isolated H⁰–Br⁰ atom pair, lowest electronic state found, relative to the separate atoms by scalar-relativistic Hartree-Fock (remark: not checked against measurements) → interaction energy ΔE_int at 1.2 Å -1.947 eV
isolated P⁰–As⁰ atom pair, lowest electronic state found, relative to the separate atoms by scalar-relativistic MP2 (remark: not checked against measurements) → interaction energy ΔE_int at 1.8 Å -3.408 eV, interaction energy ΔE_int at 2 Å -4.246 eV
isolated Ti⁰–Br⁰ atom pair, lowest electronic state found, relative to the separate atoms by scalar-relativistic MP2 (remark: not checked against measurements) → interaction energy ΔE_int at 1.5 Å 12.16 eV, interaction energy ΔE_int at 1.6 Å 6.770 eV, interaction energy ΔE_int at 1.8 Å 0.149 eV, interaction energy ΔE_int at 2 Å -2.492 eV, interaction energy ΔE_int at 2.2 Å -3.479 eV
isolated He⁰–Cr⁰ atom pair, lowest electronic state found, relative to the separate atoms by scalar-relativistic Hartree-Fock (remark: not checked against measurements) → interaction energy ΔE_int at 0.25 Å 745.4 eV, interaction energy ΔE_int at 0.3 Å 495.9 eV, interaction energy ΔE_int at 0.35 Å 339.6 eV, interaction energy ΔE_int at 0.4 Å 239.4 eV, interaction energy ΔE_int at 0.45 Å 173.7 eV, interaction energy ΔE_int at 0.5 Å 129.6 eV
isolated Be⁰–W⁰ atom pair, lowest electronic state found, relative to the separate atoms by scalar-relativistic MP2 (remark: not checked against measurements) → interaction energy ΔE_int at 0.45 Å 646.2 eV, interaction energy ΔE_int at 0.5 Å 470.8 eV, interaction energy ΔE_int at 0.6 Å 265.1 eV
an isolated pair of neutral Li and Cu atoms, lowest electronic state found, relative to the separate atoms by scalar-relativistic MP2 (remark: not checked against measurements) → interaction energy ΔE_int at 0.3 Å 729.6 eV, interaction energy ΔE_int at 0.35 Å 494.4 eV, interaction energy ΔE_int at 0.4 Å 349.6 eV, interaction energy ΔE_int at 0.45 Å 255.8 eV, interaction energy ΔE_int at 0.5 Å 191.7 eV, interaction energy ΔE_int at 0.6 Å 110.9 eV
isolated Be⁰–Pd⁰ atom pair, lowest electronic state found, relative to the separate atoms by scalar-relativistic MP2 (remark: not checked against measurements) → interaction energy ΔE_int at 0.9 Å 48.68 eV, interaction energy ΔE_int at 1 Å 28.21 eV, interaction energy ΔE_int at 1.1 Å 15.97 eV, interaction energy ΔE_int at 1.2 Å 8.574 eV, interaction energy ΔE_int at 1.3 Å 4.023 eV, interaction energy ΔE_int at 1.4 Å 1.196 eV
isolated Xe⁰–Ta⁰ atom pair, lowest electronic state found, relative to the separate atoms by scalar-relativistic LDA (remark: not checked against measurements; lacks spin-orbit coupling, which matters here) → interaction energy ΔE_int at 2 Å 5.590 eV, interaction energy ΔE_int at 2.2 Å 2.135 eV, interaction energy ΔE_int at 2.4 Å 0.652 eV, interaction energy ΔE_int at 2.6 Å 0.068 eV, interaction energy ΔE_int at 2.8 Å -0.136 eV, interaction energy ΔE_int at 3 Å -0.194 eV
isolated Ge⁰–Ba⁰ atom pair, lowest electronic state found, relative to the separate atoms by scalar-relativistic r²SCAN (remark: not checked against measurements) → interaction energy ΔE_int at 2.2 Å -0.026 eV, interaction energy ΔE_int at 2.4 Å -1.157 eV, interaction energy ΔE_int at 2.6 Å -1.773 eV
isolated F⁰–Ba⁰ atom pair, lowest electronic state found, relative to the separate atoms by scalar-relativistic ωB97M-V (remark: not checked against measurements) → interaction energy ΔE_int at 1.1 Å 42.93 eV, interaction energy ΔE_int at 1.2 Å 24.63 eV, interaction energy ΔE_int at 1.3 Å 13.48 eV, interaction energy ΔE_int at 1.4 Å 6.476 eV, interaction energy ΔE_int at 1.5 Å 1.928 eV, interaction energy ΔE_int at 1.6 Å -1.097 eV
isolated Be⁰–Ti⁰ atom pair, lowest electronic state found, relative to the separate atoms by scalar-relativistic Hartree-Fock (remark: not checked against measurements) → interaction energy ΔE_int at 0.07 Å 11176.6 eV, interaction energy ΔE_int at 0.1 Å 6611.2 eV, interaction energy ΔE_int at 0.125 Å 4660.2 eV, interaction energy ΔE_int at 0.15 Å 3457.6 eV, interaction energy ΔE_int at 0.2 Å 2078.5 eV, interaction energy ΔE_int at 0.25 Å 1327.0 eV
isolated Mn⁰–Te⁰ atom pair, lowest electronic state found, relative to the separate atoms by scalar-relativistic MP2 (remark: not checked against measurements) → interaction energy ΔE_int at 0.7 Å 639.0 eV, interaction energy ΔE_int at 0.8 Å 397.8 eV, interaction energy ΔE_int at 0.9 Å 256.8 eV, interaction energy ΔE_int at 1 Å 167.3 eV, interaction energy ΔE_int at 1.1 Å 106.6 eV, interaction energy ΔE_int at 1.2 Å 69.94 eV
an isolated pair of neutral Lu and Tl atoms, lowest electronic state found, relative to the separate atoms by scalar-relativistic CCSD(T) (remark: not checked against measurements; lacks spin-orbit coupling, which matters here) → interaction energy ΔE_int at 1.2 Å 133.1 eV, interaction energy ΔE_int at 1.3 Å 88.57 eV, interaction energy ΔE_int at 1.4 Å 59.54 eV, interaction energy ΔE_int at 1.5 Å 40.17 eV, interaction energy ΔE_int at 1.6 Å 27.18 eV, interaction energy ΔE_int at 1.8 Å 12.27 eV
homonuclear pair of neutral chlorine atoms in isolation, lowest electronic state found, relative to the separate atoms by scalar-relativistic r²SCAN (remark: not checked against measurements) → interaction energy ΔE_int at 0.15 Å 10256.3 eV, interaction energy ΔE_int at 0.2 Å 5892.0 eV, interaction energy ΔE_int at 0.25 Å 3727.4 eV, interaction energy ΔE_int at 0.3 Å 2566.2 eV, interaction energy ΔE_int at 0.35 Å 1821.6 eV, interaction energy ΔE_int at 0.4 Å 1290.7 eV
an isolated pair of neutral Sr and Mo atoms, lowest electronic state found, relative to the separate atoms by scalar-relativistic LDA (remark: not checked against measurements) → interaction energy ΔE_int at 0.3 Å 9779.8 eV, interaction energy ΔE_int at 0.4 Å 4639.6 eV, interaction energy ΔE_int at 0.45 Å 3322.8 eV, interaction energy ΔE_int at 0.5 Å 2369.5 eV, interaction energy ΔE_int at 0.6 Å 1302.0 eV, interaction energy ΔE_int at 0.7 Å 779.8 eV
isolated Sc⁰–Nb⁰ atom pair, lowest electronic state found, relative to the separate atoms by scalar-relativistic LDA (remark: not checked against measurements) → interaction energy ΔE_int at 1.2 Å 42.26 eV, interaction energy ΔE_int at 1.3 Å 24.50 eV, interaction energy ΔE_int at 1.4 Å 13.02 eV, interaction energy ΔE_int at 1.5 Å 5.717 eV, interaction energy ΔE_int at 1.6 Å 1.251 eV, interaction energy ΔE_int at 1.8 Å -2.598 eV
isolated S⁰–Tl⁰ atom pair, lowest electronic state found, relative to the separate atoms by scalar-relativistic ωB97M-V (remark: not checked against measurements) → interaction energy ΔE_int at 0.7 Å 629.6 eV, interaction energy ΔE_int at 0.8 Å 380.8 eV, interaction energy ΔE_int at 0.9 Å 233.9 eV
isolated He⁰–Nb⁰ atom pair, lowest electronic state found, relative to the separate atoms by scalar-relativistic CCSD(T) (remark: not checked against measurements) → interaction energy ΔE_int at 0.7 Å 74.00 eV, interaction energy ΔE_int at 0.8 Å 46.79 eV, interaction energy ΔE_int at 0.9 Å 30.39 eV, interaction energy ΔE_int at 1 Å 19.79 eV, interaction energy ΔE_int at 1.1 Å 12.77 eV, interaction energy ΔE_int at 1.2 Å 8.170 eV
isolated Cl⁰–Ag⁰ atom pair, lowest electronic state found, relative to the separate atoms by scalar-relativistic Hartree-Fock (remark: not checked against measurements) → interaction energy ΔE_int at 0.6 Å 845.5 eV, interaction energy ΔE_int at 0.7 Å 511.9 eV, interaction energy ΔE_int at 0.8 Å 303.2 eV, interaction energy ΔE_int at 0.9 Å 182.6 eV, interaction energy ΔE_int at 1 Å 113.6 eV, interaction energy ΔE_int at 1.1 Å 72.91 eV
isolated Ca⁰–Au⁰ atom pair, lowest electronic state found, relative to the separate atoms by scalar-relativistic ωB97M-V (remark: not checked against measurements) → interaction energy ΔE_int at 0.7 Å 696.0 eV, interaction energy ΔE_int at 0.8 Å 410.9 eV, interaction energy ΔE_int at 0.9 Å 250.4 eV, interaction energy ΔE_int at 1 Å 157.3 eV, interaction energy ΔE_int at 1.1 Å 100.9 eV, interaction energy ΔE_int at 1.2 Å 65.34 eV
isolated Cu⁰–Hg⁰ atom pair, lowest electronic state found, relative to the separate atoms by scalar-relativistic CCSD(T) (remark: not checked against measurements) → interaction energy ΔE_int at 1.4 Å 31.84 eV, interaction energy ΔE_int at 1.5 Å 20.22 eV, interaction energy ΔE_int at 1.6 Å 12.71 eV, interaction energy ΔE_int at 1.8 Å 4.723 eV, interaction energy ΔE_int at 2 Å 1.449 eV, interaction energy ΔE_int at 2.2 Å 0.190 eV
isolated Te⁰–La⁰ atom pair, lowest electronic state found, relative to the separate atoms by scalar-relativistic ωB97M-V (remark: not checked against measurements) → interaction energy ΔE_int at 2.4 Å -3.123 eV
an isolated pair of neutral Sn and Hf atoms, lowest electronic state found, relative to the separate atoms by scalar-relativistic LDA (remark: not checked against measurements) → interaction energy ΔE_int at 0.4 Å 7972.0 eV, interaction energy ΔE_int at 0.45 Å 5483.8 eV, interaction energy ΔE_int at 0.5 Å 3879.0 eV, interaction energy ΔE_int at 0.6 Å 2096.1 eV, interaction energy ΔE_int at 0.7 Å 1196.7 eV, interaction energy ΔE_int at 0.8 Å 701.2 eV
isolated Nb⁰–Xe⁰ atom pair, lowest electronic state found, relative to the separate atoms by scalar-relativistic MP2 (remark: not checked against measurements) → interaction energy ΔE_int at 0.35 Å 8531.2 eV, interaction energy ΔE_int at 0.4 Å 5867.1 eV, interaction energy ΔE_int at 0.45 Å 4224.6 eV, interaction energy ΔE_int at 0.5 Å 3147.1 eV, interaction energy ΔE_int at 0.6 Å 1816.1 eV, interaction energy ΔE_int at 0.7 Å 1058.6 eV